First-principles data

formula & symmetry & system & functional & result & experiment \\
\hline
ClFeO$_{3}$Sr$_{2}$ & P4/nmm & - & r²SCAN+rVV10 & ρ 4.80 g/cm³; formation energy ΔE$_{cp}$ relative to the most competing phases -27 meV atom⁻¹; cohesion energy 5.36 eV per atom & - \\
Sr3Tc2O7 & I4/mmm & - & r²SCAN+rVV10 & ρ 5.98 g/cm³; formation energy ΔE$_{cp}$ relative to the most competing phases 0 meV atom⁻¹; cohesion energy 5.86 eV per atom & - \\
AsPrS & Pnma & non-spin-polarized & DFT-PBE & ρ 5.87 g/cm³; D(E$_{F}$) 0.01 per eV per atom & - \\
K$_{2}$O$_{3}$S & P$\bar{3}$m1 & - & r²SCAN+rVV10 & ρ 2.53 g/cm³; formation energy ΔE$_{cp}$ relative to the most competing phases 89 meV atom⁻¹; cohesion energy 4.15 eV per atom & - \\
HPtRb & Cmcm & - & DFT-r2SCAN & ρ 6.51 g/cm³; cohesion energy 3.24 eV per atom & - \\
YPd2Ge & Pnma & - & DFT-r2SCAN & ρ 8.53 g/cm³; formation energy ΔE$_{cp}$ relative to the most competing phases -14 meV atom⁻¹; cohesion energy 4.99 eV per atom; D(E$_{F}$) 0.34 per eV per atom & - \\
Na2Ca3V2F12 & Cm & - & r²SCAN+U & ρ 3.15 g/cm³ & - \\
GeLi$_{2}$Mg & Fm$\bar{3}$m & - & DFT-r2SCAN & ρ 2.94 g/cm³; formation energy ΔE$_{cp}$ relative to the most competing phases 86 meV atom⁻¹; cohesion energy 2.48 eV per atom; D(E$_{F}$) 0.17 per eV per atom & - \\
6R-CaSi$_{2}$ & R$\bar{3}$m & - & DFT-r2SCAN & ρ 2.44 g/cm³; formation energy ΔE$_{cp}$ relative to the most competing phases -18 meV atom⁻¹; cohesion energy 4.24 eV per atom; D(E$_{F}$) 0.15 per eV per atom & density = 2.5 g/cm³ (C12) \\
CoLa$_{2}$MgO$_{6}$ & P2$_{1}$/c & - & r²SCAN+U & ρ 6.61 g/cm³; formation energy ΔE$_{cp}$ relative to the most competing phases -25 meV atom⁻¹ & - \\
AlH$_{6}$Li$_{2}$Na & R3 & - & DFT-r2SCAN & ρ 1.26 g/cm³; formation energy ΔE$_{cp}$ relative to the most competing phases 21 meV atom⁻¹; cohesion energy 2.48 eV per atom & - \\
BiFe2F3 & C2 & - & r²SCAN+U & ρ 6.40 g/cm³; formation energy ΔE$_{cp}$ relative to the most competing phases 515 meV atom⁻¹ & - \\
B$_{2}$CIr$_{2}$La & I4/mmm & - & DFT-PBE & ρ 11.64 g/cm³; formation energy ΔE$_{cp}$ relative to the most competing phases 63 meV atom⁻¹; cohesion energy 7.10 eV per atom; D(E$_{F}$) 0.39 per eV per atom & - \\
EuPb₂P₂ (europium lead phosphide) & P6₃/mmc, hexagonal & - & r²SCAN+rVV10 & ρ 6.90 g/cm³; formation energy ΔE$_{cp}$ relative to the most competing phases -11 meV atom⁻¹; cohesion energy 3.77 eV per atom; D(E$_{F}$) 0.08 per eV per atom & - \\
Pb2ZnF6 & R-3 & - & DFT-r2SCAN & ρ 6.57 g/cm³; formation energy ΔE$_{cp}$ relative to the most competing phases 66 meV atom⁻¹; cohesion energy 3.89 eV per atom & - \\
NiO$_{6}$P$_{2}$ & P$\bar{3}$1m & - & r²SCAN+U & ρ 4.70 g/cm³ & - \\
Co$_{3}$Nb$_{2}$Ni & P6$_{3}$/mmc & non-spin-polarized & DFT-r2SCAN & ρ 9.36 g/cm³; cohesion energy 5.30 eV per atom; D(E$_{F}$) 1.273 per eV per atom & - \\
mackinawite (FeS) & - & non-spin-polarized & DFT-r2SCAN & ρ 4.39 g/cm³; cohesion energy 4.12 eV per atom; D(E$_{F}$) 0.405 per eV per atom & FeS (mackinawite, P4/nmm): density = 4.3 g/cm³ (natural mineral, minor Ni, calculated from X-ray cell); FeS (phase not stated): cohesive energy = 792 kJ/mol, or 4.1 eV per atom (heats of formation) \\
NiSn$_{2}$ & Fm$\bar{3}$m & - & DFT-r2SCAN & ρ 8.17 g/cm³; formation energy ΔE$_{cp}$ relative to the most competing phases 11 meV atom⁻¹; cohesion energy 3.85 eV per atom; D(E$_{F}$) 0.37 per eV per atom & - \\
Rb2PdP2 & Cmcm & - & DFT-PBE & ρ 3.77 g/cm³; formation energy ΔE$_{cp}$ relative to the most competing phases -122 meV atom⁻¹; cohesion energy 2.97 eV per atom & - \\
CuIMnSe & Cc & - & DFT-r2SCAN & ρ 5.09 g/cm³; formation energy ΔE$_{cp}$ relative to the most competing phases 85 meV atom⁻¹; cohesion energy 3.25 eV per atom & - \\
Cd3GaSb3 & C2221 & - & r²SCAN+rVV10 & ρ 6.25 g/cm³; formation energy ΔE$_{cp}$ relative to the most competing phases 87 meV atom⁻¹; cohesion energy 2.22 eV per atom; D(E$_{F}$) 0.08 per eV per atom & - \\
Mg2Hf7Os3Rh6 & P-3m1 & - & DFT-PBE & ρ 13.50 g/cm³; D(E$_{F}$) 0.49 per eV per atom & - \\
Cu$_{3}$NaS$_{3}$ & P$\bar{3}$1m & - & DFT-r2SCAN & ρ 4.09 g/cm³; formation energy ΔE$_{cp}$ relative to the most competing phases 29 meV atom⁻¹; cohesion energy 3.60 eV per atom; D(E$_{F}$) 0.79 per eV per atom & - \\
GeNiZr & Pnma & - & DFT-r2SCAN & ρ 7.93 g/cm³; formation energy ΔE$_{cp}$ relative to the most competing phases 33 meV atom⁻¹; cohesion energy 5.56 eV per atom; D(E$_{F}$) 0.17 per eV per atom & - \\
CdCu$_{2}$La$_{2}$ & P4/mbm & - & DFT-r2SCAN & ρ 7.11 g/cm³; formation energy ΔE$_{cp}$ relative to the most competing phases 13 meV atom⁻¹; cohesion energy 3.60 eV per atom; D(E$_{F}$) 0.87 per eV per atom & - \\
NaNdO2 & I41/amd & - & DFT-r2SCAN & ρ 5.37 g/cm³; formation energy ΔE$_{cp}$ relative to the most competing phases -97 meV atom⁻¹ & - \\
CsCo2S4 & I4/m & - & DFT-r2SCAN & ρ 3.58 g/cm³; cohesion energy 3.70 eV per atom; D(E$_{F}$) 0.253 per eV per atom & - \\
IrOs$_{2}$Ta$_{2}$Zr & Cmmm & - & DFT-r2SCAN & ρ 17.19 g/cm³; formation energy ΔE$_{cp}$ relative to the most competing phases 164 meV atom⁻¹; cohesion energy 7.93 eV per atom; D(E$_{F}$) 0.84 per eV per atom & - \\
MoNbO$_{8}$V & Cm & - & DFT-r2SCAN & ρ 4.11 g/cm³; formation energy ΔE$_{cp}$ relative to the most competing phases 54 meV atom⁻¹; cohesion energy 6.02 eV per atom & - \\
CoNiTa & Imma & non-spin-polarized & DFT-r2SCAN & ρ 13.26 g/cm³; cohesion energy 5.92 eV per atom; D(E$_{F}$) 0.727 per eV per atom & - \\
KTi₂F₆ (potassium titanium fluoride) & Fm3̄m, cubic & - & r²SCAN+U & ρ 3.03 g/cm³; formation energy ΔE$_{cp}$ relative to the most competing phases 44 meV atom⁻¹ & - \\